According to rev-vdW-DF2, the band of the Hf-O stretch of O bonded to B and Hf (one mode per cell) at the reacting site after the step B-O-H* + HfCl4 → B-O-HfCl3* + HCl (earlier: BCl3 binds at O-H and loses Cl as HCl, then H2O replaces the grafted group's Cl with OH, releasing HCl (twice)) on hydroxylated α-cristobalite SiO2(101) (single silanols, 4.9 OH/nm²) (slab model with a cell area of 1.6 nm²) (remark: not checked against measurements; the product may have lower forms; less sure, as it couples to atoms that were held) has an IR intensity per cell from the dynamic dipole normal to the surface of 79 km/mol.